First-principles data

Task: estimate the r²SCAN result for the (100) surface of NaOsO3 [Pnma] (5.4 Å film).
Answer: DOS within ~0.4 eV of E_F 0.593 states/eV per atom